Simulation summary

Formula	Space group	Method	Result
lead aluminate	Ama2	HSE06 hybrid DFT	calculated bandgap 5.26 eV
CaMgBiI (calcium magnesium bismuth iodide)	R-3m	r²SCAN+rVV10	atomic volume 34.1 Å^3/atom